Computed values

The (100) surface of IrB2 (Pmmn) (4.7 Å film) was studied in TM, where its density of states within about 0.2 eV of the Fermi level equals 0.374 states/eV per atom. Within PBEsol, Y₂SiS(110) (#141) (thickness t = 9.9 Å) is found to have a density of states within about 0.2 eV of the Fermi level of 0.479 states/eV per atom. Within PBEsol, the (100) surface of AgSn (I4/m) (10.6 Å film) is found to have a density of states within about 0.2 eV of the Fermi level of 0.436 states/eV per atom. Fe₂PtNi(100) (#139) (thickness t = 7.3 Å) was studied in HSE06, where its density of states within about 0.2 eV of the Fermi level equals 0.315 states/eV per atom, its spin polarisation near the Fermi level equals -36.36 % and its largest spin moment on one atom equals 3.474 μB. Ta2S3 (P21/m) was studied in r2SCAN, where its density of states within about 0.2 eV of the Fermi level equals 0.441 states/eV per atom. Mn₅Co₆Si(001) (#71) (thickness t = 5.9 Å) was studied in HSE06, where its density of states within about 0.2 eV of the Fermi level equals 0.177 states/eV per atom, its spin polarisation near the Fermi level equals 37.12 % and its largest spin moment on one atom equals 3.981 μB. Mg₂Au₂Ag (#127) was studied in PBEsol+D3(BJ), where its density of states within about 0.2 eV of the Fermi level equals 0.309 states/eV per atom. Within PBEsol, ScSeS (#4) (remark: doubtful: the cell's symmetry or starting geometry may have kept it from a lower structure) is found to have a density of states within about 0.2 eV of the Fermi level of 0.001 states/eV per atom. Within vdW-DF-cx, HfCo₂P₂ (#164) is found to have a density of states within about 0.2 eV of the Fermi level of 0.775 states/eV per atom. Within r2SCAN, PdNiSn(10-10) (#189) (thickness t = 12.2 Å) is found to have a density of states within about 0.2 eV of the Fermi level of 0.412 states/eV per atom. Cr₄AuGaC₂ (#187) was studied in PBEsol, where its density of states within about 0.2 eV of the Fermi level equals 1.040 states/eV per atom, its shear modulus (Hill average) equals 94.78 GPa, its Young's modulus (Hill average) equals 247.4 GPa, its elastic constant C11 equals 350.6 GPa, its elastic constant C12 equals 120.0 GPa and its elastic constant C13 equals 154.0 GPa. Within PBEsol, the (100) surface of GdMn2Si2 (I4/mmm) (7.7 Å film) is found to have a density of states within about 0.2 eV of the Fermi level of 0.725 states/eV per atom, a spin polarisation near the Fermi level of -22.83 % and a largest spin moment on one atom of 6.900 μB.